TASK predicts that C_Ga near the Al₂O₃/In₀.₅Ga₀.₅As(001) heterointerface on the cation-terminated face (2.9 Å into the In₀.₅Ga₀.₅As from interface 1, its upper cation-terminated (001) face against Al₂O₃) (remark: one site in one model; includes a wider rearrangement of the stack; the defect moves or rebonds away from this site; the same calculation in HSE06 missed its lab check) has a (+1/-1) charge transition level above the VBM of In₀.₅Ga₀.₅As of 0.65 eV.